{"compound": "hydroxylated monoclinic HfO2(-111), with 2.3 terminal OH and 2.3 bridging OH per nm²", "system": "band of the antisymmetric Hf-O stretch of O bonded to four Hf (mixed with the symmetric Hf-O stretch of OH bonded to two Hf; Hf-O stretch of O bonded to C and Hf; one mode per cell) at the reacting site after the step O-H* + Hf(OMe)4 → O-Hf(OMe)3* + MeOH, 1.3 nm² cell", "method": "PBEsol", "remark": "such values missed their lab check in r2SCAN+rVV10; the product may have lower forms; less sure, as it couples to atoms that were held", "harmonic vibrational frequency [cm^-1]": 457}
{"compound": "rutile (titanium dioxide)", "system": "substitutional Cr impurity at the Ti site, total spin moment of 0 μB in the +2 charge state and 1 μB in the +1 charge state", "method": "HSE06", "remark": "a lower electronic state was found; depends on the cell's size; such values missed their lab check", "Franck–Condon shift dFC in charge state +2, from the geometry of charge state +1 [eV]": 1.22, "Huang–Rhys factor for lattice relaxation after the charge-state change +1 → +2, evaluated in charge state +2": 31, "effective phonon energy at charge +2, +2/+1 configuration coordinate [meV]": 34, "Franck–Condon shift dFC in charge state +1, from the geometry of charge state +2 [eV]": 1.11, "Huang–Rhys factor for lattice relaxation after the charge-state change +2 → +1, evaluated in charge state +1": 42, "effective phonon energy at charge +1, +2/+1 configuration coordinate [meV]": 22}
{"compound": "amorphous In-Ga-Zn oxide (In:Ga:Zn = 4:2:3)", "system": "Ga atom (with a share of the trapped electrons; neighbours O at 1.89, 1.93 and 1.94 Å; nearest metal Zn at 2.68 Å; 1.66 Å from the defect) at an O vacancy holding one H (charge -1; as H on metal; the missing O was bonded to 1 In, 1 Ga and 2 Zn; nearest metals Ga at 1.7 Å, Zn at 1.9 Å, Zn at 1.9 Å, In at 2.6 Å and Ga at 3.2 Å)", "method": "HSE06 on r2SCAN geometries", "remark": "such values missed their lab check; a learned potential made the glass; metals trap two of the electrons, and in HSE06 such forms are almost never as stable as charge +1", "⁷¹Ga quadrupolar coupling constant C_Q [MHz]": -17.3, "ηQ": 0.60}
{"compound": "pristine β-Si3N4(0001)", "system": "surface Si atom (bonded to 3 N and H; 0.3 Å below the adsorbate-free surface's top heavy atom) beside intact adsorbed GeH4, at a coverage of 0.67/nm²", "method": "r2SCAN ΔSCF on r2SCAN+rVV10 geometries", "remark": "its lab check passed, but had no case like this; the surface is metastable, as it has a lower form; at best metastable, as a reacted form is lower", "Si 2p3/2 BE (vs. E_vac of the adsorbate-free surface, one-point calibration to experiment) [eV]": 106.87, "ΔEB(Si 2p3/2) relative to the substrate line [eV]": 0.07, "initial-state Si 2p3/2 chemical shift referenced to the substrate signal [eV]": 0.17, "relaxation contribution to the Si 2p3/2 chemical shift with respect to the substrate peak [eV]": -0.10}
{"compound": "amorphous SiO2 surface model (OH coverage = 4.1 nm⁻²)", "system": "band of the rock of CH3 bonded to C (mixed with the C-C stretch of CH3 bonded to C; one mode per cell) at the reacting site before the step (O)2Hf(NEtMe)2* + H2O → (O)2Hf(NEtMe)(OH)* + HNEtMe (earlier: Hf(NEtMe)4 binds at O-H and loses NEtMe as HNEtMe, then the grafted group loses NEtMe as HNEtMe to another O-H), 1.5 nm² per periodic cell", "method": "r2SCAN+rVV10", "remark": "not checked against measurements; one small patch, and a learned potential made the glass", "IIR per cell (E ⊥ surface) [km/mol]": 35}
{"compound": "wurtzite aluminum nitride", "space_group": "No. 186", "system": "substitutional Ti impurity at the Al site neighboring a substitutional O impurity at the N site, charge -1, spin 3/2, about C1 symmetry, nucleus: Al with 4 N at 1.87 to 1.90 Å, 5.3 Å from the atom with the most spin", "method": "r2SCAN on HSE06 geometries", "²⁷Al quadrupolar coupling constant [MHz]": 2.50, "Voronoi spin population of the atom [electrons]": 0.010}
{"compound": "transition state 2 of the aqueous-phase Sc(OH)F(H2O)-OSc(OH)2(H2O) + HF reaction (Sc–O scission, cluster model of Sc2O3)", "system": "3 further explicit waters, etchant at 1 mol/L, a path on which the metal first binds the new group; at this point: Sc-O breaks", "method": "B3LYP-D4/C-PCM", "imaginary-mode frequency νi (magnitude) [cm^-1]": 73}
{"compound": "tetragonal germania", "system": "substitutional Cr impurity at the Ge site, total spin moment of 1 μB in the +1 charge state and 2 μB in the 0 charge state", "method": "DD-r2SCAN + one-dimensional multiphonon theory with HSE06 coupling", "remark": "a lower electronic state was found; other routes probably dominate; depends on where the coupling is taken; such values missed their lab check badly, and real capture can be far faster", "direct NMP hole capture cross section, 300 K, charge state 0 [cm²]": 1.2e-18}
{"compound": "O vacancy near the SiO2/Si0.75Ge0.25(110) interface, Si0.75Ge0.25 coherently strained to Si", "system": "at a depth of 5.1 Å in amorphous SiO2 from interface 1, 2-fold coordinated by Si", "method": "HSE06", "remark": "one site in one model", "total spin magnetic moment (q = 0) [μ_B]": 0.00, "closest Si–Si distance across the vacancy at charge 0 [Å]": 2.39}
{"compound": "monoclinic gallium(III) oxide", "system": "substitutional Ag impurity at the Ga site, charge +1, spin 1/2, on the Ga site with 6 O at a mean 2.00 Å, about C1 symmetry, nucleus: Ga with 4 O at 1.83 to 1.85 Å, 1.85 Å from the atom with the most spin", "method": "PBEsol on HSE06 geometries", "remark": "the isotropic part lacks core polarization", "Fermi contact term for ⁶⁹Ga [MHz]": -22.3, "anisotropic part (A∥ − a_iso)/2 of the ⁶⁹Ga hyperfine interaction [MHz]": 2.77}
{"compound": "amorphous In3GaZn2O8 with an amorphous HfO2 overlayer", "system": "O atom (bonded to 3 Ga at 1.87 to 2.00 Å and 1 Zn at 2.29 Å; 2.5 Å from the defect's centre; 4.9 Å into the amorphous In3GaZn2O8 from the interface) at an O vacancy with added F (charge +1; 2.8 Å into the amorphous In3GaZn2O8 from the interface) in a stack", "method": "PBEsol ΔSCF on HSE06 geometries", "remark": "atoms' shifts narrowly missed their lab check; one small model of the interface", "defect-induced shift in the O 1s binding energy of the same atom [eV]": 0.63, "O 1s initial-state shift referenced to the same atom without the defect [eV]": 0.60, "final-state contribution to the O 1s core-level shift relative to the same atom without the defect [eV]": 0.03}
{"compound": "monoclinic ZrO2", "space_group": "P21/c", "system": "Si on Zr's site next to Ta on Zr's site, charge 0, spin 1/2, about C1 symmetry", "method": "PBEsol on HSE06 geometries", "remark": "this charge is never the stable one", "total oxygen spin population [electrons]": 0.35, "total silicon spin population [electrons]": 0.56, "total tantalum spin population [electrons]": 0.01, "total zirconium spin population [electrons]": 0.07}
{"compound": "niobium-doped GeO2 in the rutile (P42/mnm) structure (Nb on 4.17% of Ge sites, 1.5×10²¹ Nb atoms per cm³)", "system": "without spin-orbit coupling, periodic arrangement of neutral dopant atoms, undoped bulk r2SCAN cell dimensions", "method": "TASK on r2SCAN geometries", "remark": "not checked against measurements", "calculated average majority-spin in-gap impurity band energy relative to the VBM [eV]": 2.75, "calculated E_min − E_VBM for the majority-spin impurity band in the gap [eV]": 2.74, "calculated energy from the top of the valence band to the top of the majority-spin impurity band within the bandgap [eV]": 2.76, "occupancy of the majority-spin in-gap impurity band [%]": 100, "projection of the spin-up (majority) in-gap impurity band onto the Nb atom [%]": 80, "degree of localisation of the majority-spin in-gap impurity band on the atoms neighbouring Nb [%]": 4}
{"compound": "bare α-Al2O3(0001)", "system": "reaction Ti(OiPr)4 → Ti(OiPr)3* + OiPr* (dissociative adsorption), A_cell = 1.37 nm²", "method": "HSE06-D3(BJ)//r2SCAN+rVV10", "calculated thin-slab band gap including surface states before the reaction [eV]": 6.16, "E_HOMO − E_vac of the slab before the reaction step [eV]": -7.43, "lowest unoccupied energy level of the starting slab with respect to vacuum [eV]": -1.27, "calculated E_LUMO − E_HOMO of the thin slab with the products on the surface (surface states counted) [eV]": 3.73}
{"compound": "indium gallium zinc oxide (ZnInGaO4)", "space_group": "No. 160", "system": "As in an interstitial position, ordered host, 1×10²⁰ defects per cm³ in charge state +3, excluding free-carrier scattering", "method": "r2SCAN + T-matrix and Boltzmann transport", "remark": "this method missed its lab check on dopants that give free carriers; the defect's scattering is probably a little low; the real, disordered material conducts heat much less well; rough, as an atom is too loosely held to be harmonic", "average inverse relaxation time for phonon-defect scattering at 0.5 THz [ns⁻¹]": 150, "average inverse relaxation time for phonon-defect scattering at 1 THz [ns⁻¹]": 6.2, "average inverse relaxation time for phonon-defect scattering at 1.5 THz [ns⁻¹]": 55, "average inverse relaxation time for phonon-defect scattering at 2 THz [ns⁻¹]": 130, "average inverse relaxation time for phonon-defect scattering at 3 THz [ns⁻¹]": 120, "average inverse relaxation time for phonon-defect scattering at 4 THz [ns⁻¹]": 150}
{"compound": "wurtzite ZnO", "space_group": "P63mc", "system": "Pt on Zn's site, net spin 0 μB at charge 0 and 1 μB at charge -1, in a metastable form at charge 0", "method": "HSE06", "remark": "such barriers missed their lab check, and real ones can be far lower", "Eb,n (classical, CC diagram, q = 0 before capture) [eV]": 0.11, "classical hole-capture energy barrier from the crossing of the configuration-coordinate curves, initial charge -1 [eV]": 0.96}
{"compound": "charge-compensated La-doped tetragonal HfO2 (P42/nmc) with La on 6.25% of cation sites and vacancies on 1.56% of O sites", "system": "coherent with the (001) plane of the polar phase at 0% biaxial strain, in its own most stable orientation, one SQS supercell (Hf30La2O63)", "method": "r2SCAN+rVV10", "remark": "this method missed its lab check; the tetragonal cell is distorted, and is tetragonal only on average", "direction-averaged clamped-strain static permittivity": 28.0, "out-of-plane static permittivity at constant strain, with the four-fold axis perpendicular to the film": 24.0, "lowest eigenvalue of the clamped static dielectric tensor": 23.2, "intermediate principal clamped static permittivity ε^S": 24.1, "greatest principal value of the static relative permittivity tensor at zero strain change": 36.7}
{"compound": "yttrium- and chlorine-doped tetragonal ZrO2 (space group P42/nmc) with Y on 3.12% of the cation sites and Cl on 1.56% of the anion sites", "system": "relaxed lattice parameters and positions (zero stress), one Zr31YO63Cl SQS, no configurational averaging", "method": "r2SCAN+rVV10", "average volume per cation [Å³]": 34.36}
{"compound": "(111)-oriented Si slab terminated with one Cl per top atom and then given 7.8 F-for-Cl substitutions per nm²", "system": "recoil ejection of F from the surface, outermost F coordinated to 1 Si of the surface, kicked straight out along the normal, lateral cell area 1.15 nm², 0 K", "method": "RPBE on r2SCAN geometries", "remark": "the same calculation in r2SCAN missed its lab check on differences between elements' cohesive energies", "vertical dissociation energy for removing a neutral fluorine atom at fixed geometry [eV]": 5.50}
{"compound": "dysprosia (Dy2O3)", "space_group": "No. 206", "system": "Ag in an interstitial position", "method": "r2SCAN with HSE06 band edges", "remark": "a lower state may be missing; the guest may have taken a host atom's site; less sure for a partly filled d or f shell; the carriers may be the host's own; the host's gap may be too narrow", "transition level (+/-) above Ev [eV]": 4.29, "transition level (+/-) below Ec [eV]": 1.17}
{"compound": "gaseous Sb(NEtMe)2(OH)", "system": "name: bis(ethylmethylamido)(hydroxo)antimony", "method": "PBE0-D3(BJ)//ωB97X-D3(BJ)", "remark": "not checked against measurements; the ion is at best metastable", "adiabatic electron affinity [eV]": -0.04, "vertical photodetachment energy of the anion [eV]": 1.29}
{"compound": "Rh(C2H4)2(acac) adsorbed on Rh(211) precovered with 5.6 CH3 per nm²", "system": "1.78 nm² cell, acac: acetylacetonate", "method": "RPBE//rev-vdW-DF2", "remark": "the same calculation in rev-vdW-DF2 missed its lab check on clean surfaces; it binds differently on the clean surface", "change in adsorption energy relative to the clean surface (positive = weaker binding) [eV]": 2.88}
{"compound": "4H-SiC", "space_group": "P63mc", "system": "Be on Si's site next to Mg on Si's site, in its lowest form at each charge", "method": "HSEsol", "remark": "the spin is unsure; not checked against measurements", "lowest principal elastic dipole moment at charge -2 and EF = Ev (positive sign: defect expands the lattice) [eV]": -9.6, "intermediate principal value of the force dipole tensor (elastic dipole, positive for dilation of the crystal) in the -2 charge state, EF at the valence band top [eV]": 12.6, "largest eigenvalue of the defect force-dipole tensor at charge -2, with the Fermi level at the valence band edge (positive when the defect expands the lattice) [eV]": 20.2}
{"compound": "hexagonal La2O3", "space_group": "P-3m1", "system": "Sb on La's site, charge +1, spin 1/2, about C3v symmetry, nucleus: O with 1 Sb at 1.99 Å and 3 La at 2.53 to 2.66 Å, 1.99 Å from the atom with the most spin, mean of 3 alike", "method": "r2SCAN on HSE06 geometries", "remark": "this charge is never the stable one", "eQV_zz/h at the ¹⁷O nucleus [MHz]": -5.49, "Voronoi spin population of the atom [electrons]": 0.155}
{"compound": "I41/amd TiO2 (anatase) as a freestanding (101) slab 6 cation layers thick", "system": "unpassivated slab, 2×1 in-plane supercell, 2 Y in place of Ti and 1 missing O per 39 Å², dopants in the second cation plane", "method": "one-shot HSE06 on r2SCAN+rVV10 orbitals and geometries", "remark": "not checked against measurements; the k-mesh can miss a band edge", "ionization energy of the surface near the dopants [eV]": 7.93, "far-side ionization potential (IP) [eV]": 8.39}
{"compound": "rutile tin dioxide", "space_group": "No. 136", "system": "H in an interstitial position neighboring a substitutional Zn impurity at the Sn site, charge-state-specific ground-state geometry", "method": "HSE06", "remark": "the supercell may bias an open shell's anisotropy; not checked against measurements", "dE_f/dε for biaxial strain in the (001) plane, tension positive, q = 0 [meV/%]": -95, "lowest slope of formation energy vs. tensile strain among defect orientations, uniaxial stress along [100], charge 0 [meV/%]": -24, "strain derivative of the defect formation energy for uniaxial stress along [100] (tensile strain positive), charge state 0, maximum over defect orientations [meV/%]": -15}
{"compound": "wurtzite gallium nitride", "space_group": "No. 186", "system": "Rh in an interstitial position, charge -1, atom: N with 3 Ga at 1.85 to 1.95 Å and 1 Rh at 2.08 Å, 2.1 Å from the defect", "method": "PBEsol ΔSCF on r2SCAN geometries", "remark": "such values missed their lab check", "N 1s core-electron binding energy shift (ΔCEBE) relative to the pristine lattice [eV]": -1.34}
{"compound": "molybdenum (Mo)", "space_group": "No. 229", "system": "interstitial nitrogen atom paired with a substitutional sulfur atom on the molybdenum site, periodic simulation cell of 108 sites", "method": "r²SCAN", "d(N–S) in the lowest-energy structure found [Å]": 2.40}
{"compound": "clean Ru(0001)", "system": "band of the symmetric Ru-C stretch of CH2 bonded to C and three Ru (mixed with the skeletal bend at Ru bonded to C and 9 Ru; one mode per cell) at the reacting site before the step ZnEt* → Zn* + Et* (earlier: ZnEt2 dissociates at its bond to Et), 1.0 nm² per periodic cell", "method": "r2SCAN+rVV10", "remark": "not checked against measurements", "IIR per cell (E ⊥ surface) [km/mol]": 0.1}
{"compound": "amorphous In-Ga-Zn oxide (In:Ga:Zn = 1:3:2)", "system": "Ga atom (with a share of the trapped electrons; neighbours O at 1.92, 1.93 and 1.94 Å; nearest metal Zn at 2.56 Å; 1.55 Å from the defect) at an O vacancy (charge 0; the missing O was bonded to 2 Ga and 2 Zn; nearest metals Zn at 1.5 Å, Ga at 1.5 Å, Zn at 2.3 Å, Ga at 2.3 Å and Ga at 3.5 Å)", "method": "LAK on r2SCAN geometries", "remark": "such values missed their lab check; a learned potential made the glass", "⁷¹Ga quadrupolar coupling constant C_Q [MHz]": -18.5, "ηQ": 0.72}
{"compound": "As2Se3", "space_group": "C2/m", "system": "interstitial Ta", "method": "G0W0 from r2SCAN + r2SCAN+rVV10 relaxation energies", "remark": "a lower state may be missing; the guest may have taken a host atom's site; spin-orbit coupling matters here, and is left out; less sure for a partly filled d or f shell; a charge may not be stable; an unsure finite-size correction; not converged with the cell's size; not checked against measurements", "transition level (5+/4+) above Ev [eV]": 0.08}
{"compound": "the gas-phase protolysis TiF4 + CH3C(O)OH → Ti(CH3C(O)O)F3 + HF", "method": "r2SCAN-D4//ωB97X-D3(BJ)", "remark": "the same calculation in ωB97M-V missed its lab check on transition metals' reaction enthalpies", "enthalpy of reaction at 298 K [kJ mol⁻¹]": 23.8}